{"formula": "Sr2CrRuO6", "sg": "P4/mmm", "xc": "r2SCAN", "formation energy [eV per atom]": -2.4}
{"formula": "SrCu2Sb2", "sg": "P4/nmm", "xc": "r²SCAN+rVV10", "density [g/cm³]": 6.89, "energy above competing phases [meV/atom]": -10, "cohesive energy [eV/atom]": 3.67, "states at Fermi level [per eV per atom]": 0.28}
{"formula": "TlPbF3", "sg": "P4/nmm", "xc": "r²SCAN+rVV10", "density [g/cm³]": 8.91, "cohesive energy [eV/atom]": 3.91}
{"formula": "Ta2Se", "sg": "P4/nmm", "xc": "optB86b-vdW", "magnetic moment [μB per atom]": 0.0}